Na$_2$O$_6$SnTe in R-3 was studied in GGA-PBEsol, where its calculated smallest direct gap equals 1.308 eV.